Calculated properties

HSE gives Ni substituting for Pt in ZrPtIn [F-43m] (1 in 8) a substitution energy of 1.47 eV.
GGA-PBEsol predicts that the (10-10) surface of strontium phosphide (Sr3P2) [P-3m1, trigonal] (8.8 Å film) has a γ_surf of 1.06 J/m2.
r²SCAN predicts that VMo5 [Cmmm] has an average volume per atom of 15.3 Å3/atom.
r²SCAN predicts that As substituting for Si in wadsleyite (Mg2SiO4) [Imma] (1 in 4) has a total spin moment per cell of 0.999 μ_B and a largest atomic spin magnetic moment of 0.246 μ_B.
GGA-PBEsol predicts that a neutral vacant silicon site (VSi) (4-fold site) in niobium nickel silicide (NbNiSi2) [P4/nmm, tetragonal] (32-atom cell, from the pure elements) has a ΔE_f of 3.15 eV.
HSE predicts that S substituting for As (site 1 of 4) in Ga2Al2B3As7 [I-4m2] (14.3% S) has a calculated energy separation between the highest filled and lowest empty states of 0.000 eV.
r²SCAN+rVV10+SOC predicts that a tellurium-for-selenium substitution (TeSe) (site 1 of 2) in Pb4SSe3 [Cmmm, orthorhombic] (1 in 12) (remark: doubtful: it includes the strain energy of another functional's geometry) has a substitution energy of 0.54 eV.
GGA-PBEsol gives intermetallic Sc4Pd5Ag [P4/mmm, tetragonal] a D(E) averaged from about 0.2 eV below to about 0.2 eV above E_F of 0.579 states/eV per atom.
HSE predicts that a germanium-for-gallium substitution (GeGa) in intermetallic Ni2AuGa [P4/mmm, tetragonal] (1 in 8) (remark: doubtful: the average over energy may be far from the value at the Fermi level itself, and can even change the other way) has a D(E) averaged from about 0.4 eV below to about 0.4 eV above E_F of 0.191 states/eV per atom.
HSE predicts that Sc5RhIn4 [P4/mmm] (remark: doubtful: it includes the strain energy of another functional's geometry) has a ΔH_f of -0.68 eV/atom.
r²SCAN predicts that MnAuAg [I4mm] has a ΔH_f of -0.18 eV/atom.
r²SCAN+SOC predicts that CsClF6 [R-3] (remark: doubtful: it includes the strain energy of another functional's geometry) has a ΔH_f of -1.29 eV/atom.
HSE predicts that the (11-20) surface of RbZnP [P63/mmc] (4.1 Å film) has an ionization potential (IP) of 3.12 eV.
vdW-DF-cx predicts that the (100) surface of lanthanum iridium platinum silicide (LaIrPtSi2) [P4/nmm, tetragonal] (8.4 Å film) has a work function Φ of 4.00 eV.
LDA gives Pt3TeSSe4 [P3, trigonal] a D(E) averaged from about 0.4 eV below to about 0.4 eV above E_F of 0.276 states/eV per atom.
MACE-MPA-0 (machine-learned potential) gives a neutral Se vacancy (site 2 of 2) in LiAlSe2 [Pna21] (32-atom cell, from the pure elements) a ΔE_f of 3.43 eV.
r²SCAN gives a neutral chromium antisite on the manganese site (CrMn) in cerium chromium manganese oxide (CeCr4Mn3O12) [Im-3, cubic] (40-atom cell) (remark: not the ground state) a D(E) averaged from about 0.4 eV below to about 0.4 eV above E_F of 0.169 states/eV per atom, a spin polarisation near the Fermi level of 97.68 %, a total spin moment per cell of 49 μ_B and a largest atomic spin magnetic moment of 3.863 μ_B.
GGA-PBEsol gives a neutral antimony interstitial (Sb_i) in calcium scandium antimonide (CaScSb) [P4/nmm, tetragonal] (24-atom cell, from the pure elements) a ΔE_f of 2.04 eV.
r²SCAN predicts that the (100) surface of intermetallic MgRu2Sn2 [P4/mbm, tetragonal] (11.2 Å film) has a D(E) averaged from about 0.2 eV below to about 0.2 eV above E_F of 0.602 states/eV per atom.
LDA gives Zr substituting for Sc in ScMnRh2 [P4/mmm] (1 in 8) (remark: doubtful: it includes the strain energy of another functional's geometry) a substitution energy of 0.27 eV.
HSE gives a nitrogen-for-carbon substitution (NC) (site 2 of 3) in hafnium titanium molybdenum carbide (HfTi3Mo4C8) [P-1, triclinic] (1 in 24) (remark: doubtful: the cell isn't fully relaxed) a D(E) averaged from about 0.4 eV below to about 0.4 eV above E_F of 0.189 states/eV per atom.
MGGAC predicts that a neutral indium interstitial (In_i) in indium cadmium titanium chloride (InCdTiCl6) [P312, trigonal] (27-atom cell) has a total spin moment per cell of 4 μ_B and a largest atomic spin magnetic moment of 1.245 μ_B.
OFR2 predicts that a phosphorus-for-sulfur substitution (PS) (site 4 of 7) in NbW3S7Te [P3m1, trigonal] (1 in 21) has a D(E) averaged from about 0.4 eV below to about 0.4 eV above E_F of 0.351 states/eV per atom.
GGA-PBEsol predicts that Ge3C2 [Imm2, orthorhombic] has a D(E) averaged from about 0.2 eV below to about 0.2 eV above E_F of 0.084 states/eV per atom.